Calculated properties

gaseous BiMe, name: methylbismuth; B2GP-PLYP-D3(BJ)//ωB97X-D3(BJ) (remark: not checked against measurements); vertical ionisation energy (VIE) 7.46 eV; vertical EA 0.90 eV; EA_adiab 0.99 eV; VDE of the anion 0.96 eV
gaseous HfCpMe, name: (cyclopentadienyl)(methyl)hafnium; r2SCAN-D4//ωB97X-D3(BJ) (remark: not checked against measurements); vertical ionisation energy (VIE) 6.49 eV; adiabatic ionisation energy 5.92 eV; vertical EA 0.44 eV; EA_adiab 0.46 eV; VDE of the anion 0.45 eV
gaseous CoF(CO), name: carbonylfluorocobalt; CCSD(T)//ωB97X-D3(BJ) (remark: not checked against measurements); vertical ionisation energy (VIE) 9.39 eV; adiabatic ionisation energy 8.84 eV; vertical EA 1.45 eV; EA_adiab 1.74 eV; VDE of the anion 1.89 eV
gaseous ScCl2(OEt), name: dichloro(ethoxo)scandium; CCSD(T)//ωB97X-D3(BJ) (remark: not checked against measurements); vertical ionisation energy (VIE) 10.87 eV; adiabatic ionisation energy 10.07 eV; vertical EA 0.90 eV; EA_adiab 1.10 eV; VDE of the anion 1.36 eV
gaseous MoBr2(CO), name: dibromo(carbonyl)molybdenum; CCSD(T)//ωB97X-D3(BJ) (remark: not checked against measurements); vertical ionisation energy (VIE) 8.38 eV; adiabatic ionisation energy 8.07 eV; vertical EA 2.29 eV; EA_adiab 2.64 eV; VDE of the anion 2.90 eV
gaseous Hf(EtCp)(NMe2)3, name: tris(dimethylamido)(ethylcyclopentadienyl)hafnium; B2GP-PLYP-D3(BJ)//ωB97X-D3(BJ) (remark: not checked against measurements); vertical ionisation energy (VIE) 7.06 eV; adiabatic ionisation energy 6.63 eV
gaseous Ir(CNMe), name: (methyl isocyanide)iridium; B2GP-PLYP-D3(BJ)//ωB97X-D3(BJ) (remark: not checked against measurements); vertical ionisation energy (VIE) 7.49 eV; adiabatic ionisation energy 7.47 eV
gaseous TeCl4, name: tellurium tetrachloride; ωB97M-V//ωB97X-D3(BJ) (remark: not checked against measurements); vertical ionisation energy (VIE) 10.38 eV; adiabatic ionisation energy 9.98 eV; vertical EA 1.79 eV; VDE of the anion 4.57 eV
gaseous SiF3, name: silicon trifluoride; ωB97M-V//ωB97X-D3(BJ) (remark: not checked against measurements); vertical ionisation energy (VIE) 10.52 eV; vertical EA 1.76 eV; VDE of the anion 3.25 eV
gaseous Ga(iPr)3, name: triisopropylgallium; ωB97M-V//ωB97X-D3(BJ); vertical ionisation energy (VIE) 8.31 eV
gaseous Zn(Me-amd), name: (N,N'-dimethylacetamidinato)zinc; ωB97M-V//ωB97X-D3(BJ) (remark: not checked against measurements); vertical ionisation energy (VIE) 6.78 eV; adiabatic ionisation energy 6.53 eV; vertical EA 0.57 eV; EA (adiabatic, to the rearranged anion) 1.37 eV; anion VDE (rearranged anion structure) 2.46 eV
gaseous ClO2, name: chlorine dioxide; PBE0-D3(BJ)//ωB97X-D3(BJ) (remark: not checked against measurements); vertical ionisation energy (VIE) 10.90 eV; adiabatic ionisation energy 10.68 eV; vertical EA 1.55 eV; VDE of the anion 2.25 eV
gaseous Si(NMe2)3(OEt), name: tris(dimethylamino)(ethoxy)silane; PBE0-D3(BJ)//ωB97X-D3(BJ) (remark: not checked against measurements); vertical ionisation energy (VIE) 7.39 eV; adiabatic ionisation energy 6.94 eV
gaseous Hf(NEtMe)2, name: bis(ethylmethylamido)hafnium; B2GP-PLYP-D3(BJ)//ωB97X-D3(BJ) (remark: not checked against measurements); vertical ionisation energy (VIE) 5.90 eV; adiabatic ionization energy (rearranged cation) 5.25 eV
gaseous SiOF2, name: difluorooxosilicon; r2SCAN-D4//ωB97X-D3(BJ) (remark: this method's mean absolute error is over its lab check's limit); vertical ionisation energy (VIE) 12.06 eV
gaseous IrMe(CO)4, name: tetracarbonyl(methyl)iridium; ωB97M-V//ωB97X-D3(BJ) (remark: not checked against measurements); vertical ionisation energy (VIE) 8.80 eV; adiabatic ionisation energy 7.83 eV; EA_adiab 0.43 eV; VDE of the anion 1.68 eV
gaseous Ir(CO)(NH3), name: ammine(carbonyl)iridium; ωB97M-V//ωB97X-D3(BJ) (remark: not checked against measurements); vertical ionisation energy (VIE) 7.45 eV; adiabatic ionisation energy 7.36 eV
gaseous SiH2(NH2), name: amidodihydridosilicon; ωB97M-V//ωB97X-D3(BJ) (remark: not checked against measurements); vertical ionisation energy (VIE) 7.49 eV; adiabatic ionisation energy 6.57 eV; vertical EA 0.27 eV; EA_adiab 1.03 eV; VDE of the anion 1.75 eV
gaseous Ir(acac)(C2H4), name: (acetylacetonato)(ethylene)iridium; r2SCAN-D4//ωB97X-D3(BJ) (remark: not checked against measurements); vertical ionisation energy (VIE) 6.82 eV; adiabatic ionisation energy 6.77 eV; vertical EA 0.69 eV; EA_adiab 1.21 eV; VDE of the anion 1.84 eV
gaseous Si(CF3)F, name: fluoro(trifluoromethyl)silicon; PBE0-D3(BJ)//ωB97X-D3(BJ) (remark: not checked against measurements); vertical ionisation energy (VIE) 10.11 eV; adiabatic ionisation energy 9.52 eV; vertical EA 1.33 eV; VDE of the anion 1.69 eV
gaseous SnH(NMe2), name: (dimethylamido)hydridotin; B2GP-PLYP-D3(BJ)//ωB97X-D3(BJ) (remark: not checked against measurements); vertical ionisation energy (VIE) 8.39 eV; adiabatic ionisation energy 7.77 eV; vertical EA 0.32 eV; EA_adiab 0.52 eV; VDE of the anion 0.71 eV
gaseous OsCp, name: (cyclopentadienyl)osmium; r2SCAN-D4//ωB97X-D3(BJ) (remark: a structure keeps a stray imaginary mode); vertical ionisation energy (VIE) 6.21 eV
gaseous IrHF, name: fluorohydridoiridium; CCSD(T)//ωB97X-D3(BJ) (remark: not checked against measurements; a ground state's spin is unsure); vertical ionisation energy (VIE) 9.53 eV; adiabatic ionisation energy 9.40 eV; EA_adiab 2.64 eV
gaseous AlMe3(PH3), name: trimethyl(phosphine)aluminium; PBE0-D3(BJ)//ωB97X-D3(BJ) (remark: not checked against measurements); vertical ionisation energy (VIE) 8.86 eV; adiabatic ionisation energy 8.02 eV